When an orthorhombic Au6Ag5Cu(001) slab (#71) (12.1 Å thick layer) is calculated with HSE, the calculated band gap is 0.00 eV.
We ran HSE on a tetragonal BaAu2(110) slab (#141) (7.8 Å thick layer) and found that its calculated band gap is 0.00 eV.
We ran GGA-PBEsol on a hexagonal VPd3(0001) slab (#194) (8.8 Å thick layer) and found that its calculated band gap is 0.00 eV.
When the (100) surface of RbSrCl2Br (P4/mbm) (7.6 Å film) is calculated with HSE, the calculated band gap is 5.79 eV.
We ran HSE on the (110) surface of RhPdZnAl (P4mm) (4.3 Å film) and found that its calculated band gap is 0.00 eV.
When monoclinic Ca3MgTi4O12 (#6) is calculated with rSCAN, the calculated band gap is 2.89 eV.
We ran HSE on the (010) surface of Ti6WIr5 (Cmmm) (12.9 Å film) and found that its calculated band gap is 0.00 eV.
When a trigonal HfNiAuAl(10-10) slab (#164) (11.0 Å thick layer) is calculated with HISS, the calculated band gap is 0.00 eV.